Calculations on MgInGe (P-62m, #189) with r²SCAN (remark: metallic, and in good metals electrons carry most of the heat) yield a B/G of 2.97, a longitudinal elastic wave velocity (vl) of 3.83 km/s, a shear-wave speed cs of 1.84 km/s, a mean acoustic wave velocity of 2.07 km/s, a TD of 222 K and a κ_min of 0.54 W/(m·K).
Calculations on HfTiN (P3m1) with r²SCAN yield a local magnetic moment on Ti of 0.09 μB.